Simulation summary

At the GGA-PBEsol level, diffusion of the pair of substitutional Ru and a vacancy on Al sites along the Σ3 (112)[1-10] symmetric tilt grain boundary in CsCl-type IrAl (remark: not checked against measurements; the defect's lowest form includes an antisite, and might come apart; not relaxed in its magnetic state) shows an E<sub>seg</sub> relative to the same defect in bulk IrAl (negative = bound) of -0.55 eV.